{"formula": "TiMoSe₄", "sg": "P3̄m1, no. 164", "xc": "GGA-PBE", "mean density of states in a window of roughly ±0.2 eV centred on EF [states/eV per atom]": 0.373}
{"formula": "wurtzite GaAs", "sg": "P6₃mc, no. 186", "case": "under biaxial strain of -1.2% in the (0001) plane", "xc": "DFT-LDA", "lowest Γ-point phonon frequency excluding acoustic modes (imaginary reported as negative) [1/cm]": 56.21}
{"formula": "Al₂PAs", "sg": "R3m, no. 160", "case": "under biaxial strain of +1.2% in the (0001) plane", "xc": "GGA-PBEsol", "cell volume per atom [A^3/atom]": 22.0}
{"formula": "rock-salt BaTe", "sg": "Fm-3m", "case": "+1.2% uniaxial strain along [001]", "xc": "GGA-PBEsol", "lowest Γ-point phonon frequency excluding acoustic modes (imaginary reported as negative) [1/cm]": 86.39, "average high-frequency dielectric constant": 6.264, "long-wavelength refractive index n∞ averaged over polarisation directions": 2.503, "experimental value": "unstrained BaTe (cubic, Fm-3m): refractive index 2.44 (at 589 nm, 298 K); unstrained BaTe (rock-salt, Fm-3m): electronic permittivity 5.3"}